First-principles data

GGA-PBEsol gives NbMoCo10 [P312, trigonal] (under an applied pressure of 1.5 GPa) a volume of 11 Å³/atom. PET-OMat-S (machine-learned potential) predicts that Fe7InN2 [Fm-3m, cubic] (remark: without LO-TO splitting) has a highest zone-center phonon of 587 cm-1. r2SCAN+SOC gives Sc2Ti2BiSb [Cmmm, orthorhombic] (remark: doubtful: it includes the strain energy of another functional's geometry) an energy relative to the I4mm order of 1.751 meV/atom. mBEEF gives Hf2Ni4ZnGa [P-3m1, trigonal] (under uniaxial strain of -1.6% in the [1-100] direction) a computed band gap of 0.0 eV.